Calculated properties

Task: estimate the DFT (LDA) result for the (110) surface of L10 NiFe (space group P4/mmm) (10.5 Å film) (remark: doubtful: it includes the strain energy of another functional's geometry).
Answer: γ_surf 3.01 J m⁻²